Calculated properties

DFT (PBEsol) gives NiAgCu2 (P2/m) (remark: without LO-TO splitting) a highest Γ-point phonon frequency of 274 cm⁻¹.